First-principles data

(111)-oriented La<sub>6</sub>NiSn<sub>2</sub> surface [Fm-3m, #225], 5.9 Å thick film / DFT-HSE06 / E<sub>vac</sub> − E<sub>F</sub> 2.81 eV
(11-20)-oriented BaSrPdAl surface [R3m, #160], 11.0 Å thick film / r2SCAN+D3(BJ) / E<sub>vac</sub> − E<sub>F</sub> 2.68 eV
(11-20)-oriented Be<sub>2</sub>Hf surface [P6/mmm, #191], 5.6 Å thick film / DFT-r2SCAN / E<sub>vac</sub> − E<sub>F</sub> 4.38 eV
Ca2YAu2AgIn3 [Amm2], (010) surface, 20.3 Å film / DFT (LDA) / E<sub>vac</sub> − E<sub>F</sub> 3.39 eV
Pd2AuCuSn4 [P-3m1], (11-20) surface, 10.3 Å film / HSEsol / E<sub>vac</sub> − E<sub>F</sub> 4.65 eV
(110)-oriented FePt<sub>2</sub>Au surface [P4/mmm, #123], 3.9 Å thick film / DFT-r2SCAN / E<sub>vac</sub> − E<sub>F</sub> 5.18 eV
(101)-oriented Ba<sub>2</sub>Sr<sub>4</sub>Bi<sub>3</sub>O<sub>2</sub> surface [I4/mmm, #139], 9.9 Å thick film / WC (remark: doubtful) / E<sub>vac</sub> − E<sub>F</sub> 2.80 eV
(100)-oriented CaMg<sub>5</sub>La<sub>2</sub> surface [I4/mmm, #139], 12.4 Å thick film / DFT-PBEsol / E<sub>vac</sub> − E<sub>F</sub> 3.25 eV
(0001)-oriented NbNi<sub>3</sub> surface [P6<sub>3</sub>/mmc, #194], 8.5 Å thick film / DFT (LDA) / E<sub>vac</sub> − E<sub>F</sub> 4.84 eV
Hf2ZrTaS8 [C2/m], sheet, 2 layers / HISS+SOC / E<sub>vac</sub> − E<sub>F</sub> 5.25 eV
(101)-oriented FeBi<sub>2</sub> surface [I4/mcm, #140], 4.4 Å thick film / DFT-r2SCAN / E<sub>vac</sub> − E<sub>F</sub> 3.87 eV
Y<sub>2</sub>IrGe, thin film exposing the (010) face, ≈8-Å-thick layer, indices in the ordered crystal's lattice basis / DFT (LDA) / E<sub>vac</sub> − E<sub>F</sub> 3.40 eV
(001)-oriented ScRu<sub>4</sub>Sn<sub>6</sub> surface [I-42m, #121], 4.9 Å thick film / DFT (LDA) / E<sub>vac</sub> − E<sub>F</sub> 4.54 eV
(110)-oriented Hf<sub>2</sub>Pt<sub>2</sub>AlSb surface [I-42d, #122], 4.4 Å thick film / DFT-r2SCAN / E<sub>vac</sub> − E<sub>F</sub> 4.15 eV
(0001)-oriented tellurium surface [P3<sub>1</sub>21, #152], 9.9 Å thick film / DFT-HSE06 / E<sub>vac</sub> − E<sub>F</sub> 4.74 eV [experiment: Te (A8, P3121): work function 4.76 eV (photoelectric)]
(110)-oriented B2 TmCd surface, 5.2 Å thick film / DFT (LDA) / E<sub>vac</sub> − E<sub>F</sub> 3.33 eV